Simulation summary

O vacancy with 2 H atoms added near the interface between Al₂O₃ and cation-terminated In₀.₅Ga₀.₅As(001), 0.1 Å below interface 1 on the In₀.₅Ga₀.₅As side, top Al₂O₃/cation-terminated In₀.₅Ga₀.₅As(001) interface by HISS (remark: one site in one model; the same calculation in HSE06 missed its lab check) → +2/0 trap level above the In₀.₅Ga₀.₅As valence band edge 0.62 eV